Calculated properties

Bi₂Ag₂Ba (P4/nmm, tetragonal) / r²SCAN+rVV10 / density of states at the Fermi level 0.31 per eV per atom
CuRh₂Cr (P4/mmm, tetragonal) / r²SCAN / density of states at the Fermi level 0.81 per eV per atom
TiZn3 (Pmmn) / r²SCAN / density of states at the Fermi level 0.56 per eV per atom
AlZn₁₆Sc₂ (R3m, rhombohedral) / r²SCAN / density of states at the Fermi level 0.20 per eV per atom
Nb₆ZnTe₈ (P3̄, trigonal) / r²SCAN / density of states at the Fermi level 0.44 per eV per atom
Y2Pt6Ga (C2/m) / r²SCAN / density of states at the Fermi level 0.47 per eV per atom
NiLa₂Si (Amm2, orthorhombic) / r²SCAN / density of states at the Fermi level 0.66 per eV per atom
PtSr₂Ge₃ (Fmmm, orthorhombic) / r²SCAN / density of states at the Fermi level 0.33 per eV per atom
MgIn2Ga3 (C2/c) / r²SCAN / density of states at the Fermi level 0.37 per eV per atom
HgMgAcH (P4/nmm, tetragonal) / r²SCAN / density of states at the Fermi level 0.49 per eV per atom
TiVCr (Imma) / r²SCAN / density of states at the Fermi level 1.34 per eV per atom
Pd₂CaGe₂ (P4/nmm, tetragonal) / r²SCAN / density of states at the Fermi level 0.45 per eV per atom
ZnRh₂La₂ (C2/c, monoclinic) / r²SCAN / density of states at the Fermi level 0.51 per eV per atom
Ta₃Sr₄O₁₀ (I4/mmm, tetragonal) / r²SCAN / density of states at the Fermi level 0.23 per eV per atom
SnTaHf (I4/mmm, tetragonal) / r²SCAN / density of states at the Fermi level 0.43 per eV per atom
Ce3Cu4Sn4 (Immm) / r²SCAN / density of states at the Fermi level 0.37 per eV per atom